| crystal | symmetry | system | method | remark | result |
|---|---|---|---|---|---|
| silicon (Si) | Fd-3m, no. 227 | (111) cleavage with H occupying interstitial sites on the fracture plane, 1 H per 4 primitive in-plane unit cells (planar density 1.95 × 10¹⁴ cm⁻²), electrically neutral cell, fracture plane between layers initially 2.36 Å apart | r2SCAN | not checked against measurements; may be of another magnetic state; may depend on the slab's thickness; less certain, as the guest may lift the face's reconstruction | segregation energy per H atom from the bulk to the relaxed fracture surface (negative for an embrittler) -2.45 eV; relative change in relaxed cleavage energy compared with the pristine crystal -25.2 %; relaxed work of separation W_sep (both surfaces combined) 2.26 J/m² |
| borophosphosilicate glass with a 3:2:14 molar ratio of boron to phosphorus to silicon (model composition Si28B6P4O75) | - | reaction P=O + HF → P(F)-OH of one molecule with one P=O bond, at one 1.46 Å bond picked for a low transition state and for a low product, with the attacked P bonded to 4 O, and the double bond's O to 1 P | r2SCAN+rVV10 | the glass is a bond-switching model | ZPE correction to the energy of the reactant complex (relative to the isolated molecule and pristine glass) 0.07 eV; ΔZPE of reaction (vs. free molecule + bare glass) 0.12 eV |
| gaseous NCl | - | name: nitrogen monochloride | PBE0-D3(BJ)//ωB97X-D3(BJ) | not checked against measurements | vertical ionisation energy (VIE) 11.26 eV; adiabatic ionization potential 11.00 eV; vertical electron affinity 0.42 eV |
| monoclinic ZrO2 (P21/c) alloyed with La and Ta at 6.25% and 6.25% of the metal sites, respectively | - | in-plane cell vectors of the polar phase's (001) plane scaled by -2% biaxial strain, own orientation of lowest energy, one special quasi-random Zr28La2Ta2O64 cell | r2SCAN+rVV10 | not checked against measurements | computed bandgap (counting any defect levels) 4.01 eV |
| amorphous Si2N2O substrate exposing 1.7 NH2, 3.4 OH and 3.4 NH sites per square nanometer | - | Ge2H6 adsorbed, in-plane cell area 1.18 nm² | transition-state theory on HSE06-D3(BJ)//r2SCAN+rVV10 | not checked against measurements; one patch of a glass that a learned potential made; the slab has a lower form | molecular desorption activation energy from the local Arrhenius slope at 250 °C 0.49 eV; base-10 logarithm of the rate constant for desorption of the intact molecule in s⁻¹ at 150 °C 10.0; base-10 logarithm of the rate constant for desorption of the intact molecule in s⁻¹ at 250 °C 11.2; base-10 logarithm of the rate constant for desorption of the intact molecule in s⁻¹ at 350 °C 11.9; base-10 logarithm of the rate constant for desorption of the intact molecule in s⁻¹ at 450 °C 12.4 |
| molybdenum triiodide (MoI3) | P6_3/mcm, no. 193 | - | optB88-vdW//rev-vdW-DF2 | not checked against measurements; has imaginary modes; open d shells are described poorly without a U | formation free energy at 200 °C including harmonic vibrational contributions, with solid Mo and I2 gas at 1 bar as reference states -0.268 eV/atom; formation free energy at 300 °C including harmonic vibrational contributions, with solid Mo and I2 gas at 1 bar as reference states -0.211 eV/atom; formation free energy at 400 °C including harmonic vibrational contributions, with solid Mo and I2 gas at 1 bar as reference states -0.155 eV/atom |
| CH3C(CH)CH3 on the (111) surface of copper | - | - | rev-vdW-DF2 | - | minimum bond length from adsorbed-species carbon to surface copper 2.01 Å; maximum C-C bond length within the adsorbate 1.50 Å |
| Ga2O3 in the amorphous state | - | O atom (bonded to 3 Ga; 2.70 Å from the defect) at an O vacancy holding one H (charge +1; as H on metal; the missing O was bonded to 3 Ga; nearest metals Ga at 1.7 Å, Ga at 1.9 Å, Ga at 2.1 Å, Ga at 3.3 Å and Ga at 3.4 Å) | LAK on r2SCAN geometries | such values missed their lab check; a learned potential made the glass | oxygen-17 quadrupolar coupling C_Q 6.24 MHz |